Computed values

As1 Cl1 Li2 [P-6m2, #187], under an applied pressure of 6 GPa by DFT (LDA) (remark: doubtful) → near-Fermi-level density of states (DOS, window half-width ≈ 0.2 eV) 0.104 states/eV per atom
C1 Co3 Li1 [Pm-3m, #221] by LAK → near-Fermi-level density of states (DOS, window half-width ≈ 0.2 eV) 0.329 states/eV per atom, electron spin polarization in an energy window around EF -15.54 %, largest local magnetic moment (spin contribution) 1.882 μB
Au1 Sb1 Sn8 [C222, #21] by SCAN → near-Fermi-level density of states (DOS, window half-width ≈ 0.2 eV) 0.463 states/eV per atom
In5PSb4 [R3m] by DFT-r2SCAN (remark: doubtful) → near-Fermi-level density of states (DOS, window half-width ≈ 0.2 eV) 0.034 states/eV per atom
Co1 Pd1 [R-3m, #166] by DFT-PBE → near-Fermi-level density of states (DOS, window half-width ≈ 0.2 eV) 1.147 states/eV per atom, mean Fermi velocity ⟨vF⟩ 3.495 10⁵ m/s, electron spin polarization in an energy window around EF -74.54 %, largest local magnetic moment (spin contribution) 1.950 μB, energy relative to the P-6m2 phase 8.17 meV/atom; vs measured: Co1 Pd1 (phase not stated): ordered moment = 1.97 μB (for Co, neutron diffraction)
Al2 Ni1 Rh1 [C2/m, #12] by DFT-r2SCAN → near-Fermi-level density of states (DOS, window half-width ≈ 0.2 eV) 0.541 states/eV per atom, mean Fermi velocity ⟨vF⟩ 4.589 10⁵ m/s
Hg1 Se2 Sn1 [P-6m2, #187] by DFT-r2SCAN → near-Fermi-level density of states (DOS, window half-width ≈ 0.2 eV) 0.180 states/eV per atom
Ge4 Ni2 Pd1 Ru1 [Pm, #6], (001) in-plane biaxial strain of +1% by DFT (LDA) → near-Fermi-level density of states (DOS, window half-width ≈ 0.2 eV) 0.382 states/eV per atom
N4 Nb2 Ta1 Ti1 [P2/m, #10], under an applied pressure of 2.5 GPa by MS2 → near-Fermi-level density of states (DOS, window half-width ≈ 0.2 eV) 0.445 states/eV per atom
Pd1 S6 Ta2 [C2/m, #12], +3% uniaxial strain parallel to [010] by DFT-PBE → near-Fermi-level density of states (DOS, window half-width ≈ 0.2 eV) 0.085 states/eV per atom
Fe2 S1 Se1 [P-6m2, #187], in the unit cell of Ti2SeS by DFT-PBE → near-Fermi-level density of states (DOS, window half-width ≈ 0.2 eV) 1.132 states/eV per atom, mean Fermi velocity ⟨vF⟩ 2.220 10⁵ m/s, electron spin polarization in an energy window around EF -30.06 %, largest local magnetic moment (spin contribution) 2.952 μB
N2 Sc1 Y1 [R-3m, #166], in the unit cell of ScInN2 by DFT-PBEsol → near-Fermi-level density of states (DOS, window half-width ≈ 0.2 eV) 0.037 states/eV per atom